Computed values

## ScBiSe in No. 129
HSE06 hybrid DFT results
computed band gap: 0.00 eV

## Ni2CuTe3 in No. 11
r2SCAN+rVV10 results
computed band gap: 0.00 eV

## Li2ClF in No. 129
HSE06 hybrid DFT results
computed band gap: 7.99 eV

## La3Rh2Zn2Si4 in Immm
r2SCAN meta-GGA results
computed band gap: 0.00 eV

## K3CmSb2O6 in No. 164
HSE06 hybrid DFT results
computed band gap: 3.56 eV

## Pd2BaS4 in No. 11
GW (G0W0 from r2SCAN) results
computed band gap: 1.74 eV

## AuFeZr4 in No. 124
r2SCAN meta-GGA results
computed band gap: 0.00 eV

## CdBaP4O12 in No. 14
HSE06 hybrid DFT results
computed band gap: 6.61 eV

## PbMo6Se8 in R-3
HSE06 hybrid DFT results
computed band gap: 0.00 eV
measured: band gap = 0 eV (Chevrel phase, a metal, no gap)

## Nb2Fe3Sn in P63/mmc
HSE06 hybrid DFT results
computed band gap: 0.00 eV

## CrMoV2 in No. 44
r2SCAN meta-GGA results
computed band gap: 0.00 eV

## Ni3OF5 in No. 31
r2SCAN+U results
computed band gap: 1.30 eV

## AlS2H in No. 6
HSE06 hybrid DFT results
computed band gap: 4.64 eV

## TlGeBr2Cl in No. 8
HSE06 hybrid DFT results
computed band gap: 1.37 eV

## VIn2F4 in No. 139
HSE06 hybrid DFT results
computed band gap: 1.44 eV

## SnZnCu2Te2Se2 in No. 42
HSE06 hybrid DFT results
computed band gap: 0.26 eV

## La2Pd3In5 in Cmc21
r2SCAN meta-GGA results
computed band gap: 0.00 eV

## Ba4PCl5 in Immm
HSE06 hybrid DFT results
computed band gap: 2.33 eV

## Ba6Bi6O17 in Immm
HSE06 hybrid DFT results
computed band gap: 0.00 eV

## Ta4SrS8 in No. 12
HSE06 hybrid DFT results
computed band gap: 0.28 eV

## Sc4PBr5 in C2/m
HSE06 hybrid DFT results
computed band gap: 0.00 eV

## Sr2BaF8 in No. 8
HSE06 hybrid DFT results
computed band gap: 3.07 eV

## MnLi3H7 in No. 8
HSE06 hybrid DFT results
computed band gap: 2.82 eV

## NpBa2TlF8 in No. 119
HSE06 hybrid DFT results
computed band gap: 3.32 eV